Crystal, System, Theory, Integrated spin density summed over all Mg sites [electrons], Integrated spin density summed over all Na sites [electrons], Integrated spin density summed over all O sites [electrons], Integrated spin density summed over all Ti sites [electrons]
MgO, "complex formed by sodium at the magnesium position and titanium at the magnesium position, charge 0, spin 1/2, about Cs symmetry", r²SCAN on HSE06 geometries, 0.01, 0.00, 0.10, 0.88